Calculated properties

At the HSE06 hybrid DFT level, a 2D slab of GaSbSeTe2 (remark: doubtful) shows an EA of 4.83 eV.
According to HSE03, a sheet of PbHgSe2 (+0.75% biaxial strain in its plane) (remark: doubtful) has an EA of 5.57 eV.
At the DFT (PBEsol) level, a 2D slab of GePH6F (remark: doubtful) shows an EA of 3.06 eV.
At the HSE06 hybrid DFT level, a 2D slab of SnNBr shows an EA of 4.77 eV.
At the r2SCAN meta-GGA level, a 2D slab of InGe2SbS5 (+3.6% biaxial strain in its plane) (remark: doubtful) shows an EA of 5.03 eV.
According to HSE06 hybrid DFT, a 2D slab of Ge2S3Se (on the lattice of Sn2S3Se) (remark: doubtful) has an EA of 5.68 eV.
According to DFT (PBE), a 2D slab of elemental phosphorus (+1.6% biaxial strain in its plane) has an EA of 4.01 eV.
According to DFT (PBE), a 2D slab of Hf2TiSnS8 (+3.2% biaxial strain in its plane) has an EA of 5.81 eV.
At the LAK level, a sheet of RuNiCl6 shows an EA of 6.13 eV.
At the r2SCAN meta-GGA level, a 2D slab of SnPtS2Se2 (+0.5% uniaxial strain in its plane, at right angles to a shortest lattice vector) (remark: doubtful) shows an EA of 4.62 eV.
At the PBE0@PBE level, a 2D slab of Ga3Te2Se (+1.5% biaxial strain in its plane) (remark: doubtful) shows an EA of 3.39 eV.
At the DFT (PBEsol) level, a 2D slab of MoSeTe (remark: doubtful) shows an EA of 4.18 eV.
At the HSE06 hybrid DFT level, a 2D slab of PbSnI4 shows an EA of 3.79 eV.
At the HSE06@PBE level, a 2D slab of ZrPtS2Se2 (remark: doubtful) shows an EA of 4.75 eV.
At the r2SCAN meta-GGA level, a sheet of Ge2SSe shows an EA of 3.20 eV.
According to HSE06+D3(BJ), a 2D slab of LiCuBr2 (+1% uniaxial strain in its plane, at right angles to a shortest lattice vector) (remark: doubtful: the reference from which the result counts may be unsound) has an EA of 2.71 eV.